- Ta2NiAl3 (space group R-3m), Au substituting for Ni, 1 in 4: WC N(E) within ~0.4 eV of E$_{F}$ 0.486 states/eV per atom
- HfTa$_{3}$C$_{2}$As$_{2}$ (space group No. 156), neutral C monovacancy (V$_\text{C}$) (next to 3 Hf and 3 Ta), supercell size: 32 atoms: DFT (PBEsol) N(E) within ~0.4 eV of E$_{F}$ 0.333 states/eV per atom
- YIrSi (space group No. 62): DFT-LDA N(E) within ~0.4 eV of E$_{F}$ 0.443 states/eV per atom
- MgHfPtZn (space group No. 216): optB88-vdW N(E) within ~0.4 eV of E$_{F}$ 0.435 states/eV per atom